Simulation summary

Compound; Theory; Remark; Thermochemical threshold energy at 0 K [eV]
V(O)H + H⁺ + 2e⁻ channel in the electron ionization of gas-phase V(O)H2; B2GP-PLYP-D3(BJ)//ωB97X-D3(BJ); not checked against measurements; 16.08